Computed values

| crystal | symmetry | system | theory | remark | substitution energy [eV] |
|---|---|---|---|---|---|
| hexagonal mercuric oxide | - | substitutional Ti on the Hg site, 1 in 12 | rVV10 | - | -6.31 |
| Ag3Al2InSe6 | No. 82 | substitutional Cd on the Al site (site 3 of 3), 1 in 4 | DFT-LDA | doubtful: it includes the strain energy of another functional's geometry | 1.74 |
| Mn4MoTi | No. 216 | substitutional Sc on the Ti site, 1 in 4 | PET-OMat-S (machine-learned potential) | - | 0.55 |
| TiCr2 | Fd-3m | Ca substituting for Ti, 1 in 8 | SevenNet-l3i5 (machine-learned potential) | - | 2.63 |